{"compound": "Ca2Ga0.214Al1.786O5", "space_group": "Ima2", "system": "random alloy", "method": "HSE06", "bandgap calculated with spin–orbit coupling (SOC) [eV]": 5.17, "theoretical band gap bowing parameter [eV]": -0.05}
{"compound": "chalcopyrite BeSiN2", "space_group": "I-42d", "system": "Be on Si's site", "method": "HSE06", "ε(1+/0) − Ev [eV]": 0.90, "donor ionization energy (1+/0) [eV]": 3.97, "acceptor ionization energy (0/1−) [eV]": 1.42, "Ec − ε(0/1−) [eV]": 3.45, "ε(1−/2−) − Ev [eV]": 1.96, "Ec − ε(1−/2−) [eV]": 2.90}
{"compound": "SrZn2As2", "space_group": "P-3m1", "system": "antisite strontium on the zinc sublattice, at the allowed chemical potentials that minimize its formation energy", "method": "r2SCAN with HSE06 band edges", "formation energy ΔEf with the Fermi level at the center of the bandgap [eV]": 1.78}
{"compound": "CsTbSiS4 (001) surface", "space_group": "P212121", "system": "outermost layer Cs, subsurface S, from the bulk band edges", "method": "HSE06", "remark": "4f levels left out", "valence band maximum below the vacuum level [eV]": 4.3}
{"compound": "YAl2Ge2 (10-10) surface", "space_group": "P-3m1", "system": "outermost layer Y, subsurface AlGe and, on the other side, outermost layer AlGe, subsurface AlGe", "method": "r²SCAN", "average surface energy [J m⁻²]": 0.98, "mean direction-averaged surface stress (tensile positive) [N/m]": 0.7}
{"compound": "ZnSiAsP (001) surface", "space_group": "Cc", "system": "outermost layer half a layer of AsP, subsurface ZnSi, from the bulk band edges", "method": "HSE06", "electron affinity [eV]": 4.1}
{"compound": "YCuOSe", "space_group": "P4/nmm", "system": "interstitial hydrogen", "method": "r2SCAN with HSE06 band edges", "ε(1+/0) − Ev [eV]": 1.06, "donor ionization energy (1+/0) [eV]": 1.37, "acceptor ionization energy (0/1−) [eV]": 1.18, "Ec − ε(0/1−) [eV]": 1.25}
{"compound": "danburite (CaSi2B2O8)", "system": "neutral silicon vacancy, Si-rich chemical potentials", "method": "r²SCAN", "change in total magnetization [μ_B]": 0.0}
{"compound": "AgSiF5 (110) surface", "space_group": "C2/c", "system": "outermost layer F, subsurface Ag, from the bulk band edges", "method": "HSE06", "valence band maximum below the vacuum level [eV]": 8.6}
{"compound": "Sr2GaGeN", "space_group": "P21/m", "system": "magnesium substitutional on gallium, at the allowed chemical potentials that minimize its formation energy", "method": "r2SCAN with HSE06 band edges", "remark": "further charges may be stable", "formation energy ΔEf with the Fermi level at the center of the bandgap [eV]": 0.72}
{"compound": "Cu2AlBSe4", "space_group": "I-4", "system": "Mg on Cu's site, site 2c at 0 0.5 0.25, in the growth that favours it most", "method": "r2SCAN with HSE06 band edges", "formation energy ΔEf with the Fermi level at the center of the bandgap [eV]": 1.54}
{"compound": "PbYb2S4", "space_group": "Pnma", "system": "(001) surface, ending in Pb over S, S and 2 Yb", "method": "r2SCAN+rVV10", "local magnetic moment of the topmost Yb atoms [μ_B]": 0.33}
{"compound": "La2Co2Ga2C (100) surface", "space_group": "C2/m", "system": "outermost layer half a layer of C, subsurface La", "method": "r²SCAN", "E_vac − EF [eV]": 2.1}
{"compound": "double perovskite Ba2MgMoO6", "system": "interstitial hydrogen, at the allowed chemical potentials that minimize its formation energy", "method": "r2SCAN with HSE06 band edges", "remark": "further charges may be stable", "E_form at the VBM (q = +1) [eV]": -1.57, "E_form at the VBM (q = 0) [eV]": 1.18}
{"compound": "Li8TaNb7O24", "space_group": "R3", "system": "Nb and Ta on each other's sites, charge: 0", "method": "r²SCAN", "close anti-site pair energy [eV]": 0.00}
{"compound": "Zn2SnO4", "space_group": "Cmmm", "system": "self-trapped electron", "method": "r²SCAN", "remark": "no self-trapped carrier was found", "self-trapping energy EST [eV]": 0.00}